DFT results

When InGa4AlN6 (P3) (-1.5% uniaxial strain along [0001]) is calculated with DFT (r2SCAN), the avg. transverse strain ε_T is 0.333 %.
When LaCo2B2 (No. 139) (+3% axial strain in the [001] direction) is calculated with DFT (r2SCAN), the avg. transverse strain ε_T is -0.603 %.
When CaNiSn (No. 129) (+2% axial strain in the [001] direction) is calculated with DFT (r2SCAN), the avg. transverse strain ε_T is -0.426 %.
We ran hybrid DFT (HSE06) on ilmenite NiTiO3 (R-3) (+2% uniaxial strain along [0001]) and found that its avg. transverse strain ε_T is -0.446 %.
We ran DFT (r2SCAN) on Hf2Ni4ZnGa (No. 164) (+0.8% axial strain in the [1-100] direction) and found that its avg. transverse strain ε_T is -0.267 %.
We ran DFT (r2SCAN) on UReB3 (No. 194) (+2.4% axial strain in the [11-20] direction) and found that its avg. transverse strain ε_T is -0.437 %.
We ran DFT (r2SCAN) on Hf2CoCu3Al2 (No. 156) (+0.8% axial strain in the [11-20] direction) and found that its avg. transverse strain ε_T is -0.215 %.
When MgPt2Al (No. 123) (+0.5% axial strain in the [001] direction) is calculated with DFT (r2SCAN), the avg. transverse strain ε_T is -0.171 %.
We ran r2SCAN+D3(BJ) on V2Se (No. 129) (+0.8% axial strain in the [001] direction) and found that its avg. transverse strain ε_T is -0.060 %.
When V4ZnC2As (No. 187) (+0.75% axial strain in the [11-20] direction) is calculated with DFT (r2SCAN), the avg. transverse strain ε_T is -0.184 %.
We ran DFT (r2SCAN) on Zr6Co4AgAu (No. 139) (-0.5% axial strain in the [001] direction) and found that its avg. transverse strain ε_T is 0.240 %.
We ran DFT (r2SCAN) on PtCoO2 delafossite (-3% axial strain in the [1-100] direction) and found that its avg. transverse strain ε_T is 0.831 %.
We ran hybrid DFT (HSE06) on Mg2Hg2SSe3 (No. 160) (-0.75% axial strain in the [1-100] direction) and found that its avg. transverse strain ε_T is 0.266 %.
We ran DFT-PBEsol on Ti3Co3Ge2Si (No. 189) (-3% axial strain in the [11-20] direction) and found that its avg. transverse strain ε_T is 0.941 %.
We ran DFT (r2SCAN) on ordered Si0.125Ge0.875 (No. 115) (-3% axial strain in the [001] direction) and found that its avg. transverse strain ε_T is 0.835 %.
We ran DFT (r2SCAN) on Cd3Hg2SSe4 (No. 160) (+1% axial strain in the [0001] direction) and found that its avg. transverse strain ε_T is -0.314 %.
We ran r2SCAN+rVV10 on HfNbS4 (No. 164) (+1.6% axial strain in the [1-100] direction) and found that its avg. transverse strain ε_T is -0.308 %.
We ran DFT-PBEsol on GdTe2 (No. 129) (+1% axial strain in the [001] direction) and found that its avg. transverse strain ε_T is -0.199 %.
When RhPt8 (I4/mmm) (-0.75% uniaxial strain along [001]) is calculated with DFT (r2SCAN), the avg. transverse strain ε_T is 0.312 %.
We ran DFT-PBEsol on Mn3CoFe6Ni6 (No. 107) (+3% axial strain in the [001] direction) and found that its avg. transverse strain ε_T is -0.806 %.
When InGaO3 (No. 169) (-1% axial strain in the [0001] direction) is calculated with hybrid DFT (HSE06), the avg. transverse strain ε_T is 0.397 %.
We ran hybrid DFT (HSE06) on Zn3In2Se6 (R3) (+2.25% uniaxial strain along [11-20]) and found that its avg. transverse strain ε_T is -0.558 %.
When CdZn2SeTe2 (No. 156) (+1.5% axial strain in the [11-20] direction) is calculated with hybrid DFT (HSE06), the avg. transverse strain ε_T is -0.426 %.
When CoNi4 (No. 166) (+1.2% axial strain in the [0001] direction) is calculated with DFT-PBEsol, the avg. transverse strain ε_T is -0.249 %.
When anti-CdI2-type Ti2O (No. 164) (+0.5% axial strain in the [0001] direction) is calculated with DFT (r2SCAN), the avg. transverse strain ε_T is -0.122 %.
When ScAg2O4 (No. 88) (-1.5% axial strain in the [001] direction) is calculated with DFT (r2SCAN), the avg. transverse strain ε_T is 0.471 %.
We ran DFT (r2SCAN) on Nb3Si5C8 (No. 156) (-1.2% axial strain in the [1-100] direction) and found that its avg. transverse strain ε_T is 0.261 %.
We ran DFT-PBEsol on Co3Pt4Cu5 (P3m1) (-0.75% uniaxial strain along [11-20]) and found that its avg. transverse strain ε_T is 0.226 %.
We ran DFT-PBEsol on FeCuGa2 (No. 123) (+1.2% axial strain in the [001] direction) and found that its avg. transverse strain ε_T is -0.467 %.
When Ta3Nb2CrC6 (P3m1) (-3% uniaxial strain along [1-100]) is calculated with DFT-PBEsol, the avg. transverse strain ε_T is 0.805 %.
We ran DFT (r2SCAN) on Y3PdIn5 (No. 189) (+1.5% axial strain in the [1-100] direction) and found that its avg. transverse strain ε_T is -0.405 %.
When TaSiGe (No. 151) (-1.6% axial strain in the [0001] direction) is calculated with DFT (r2SCAN), the avg. transverse strain ε_T is 0.312 %.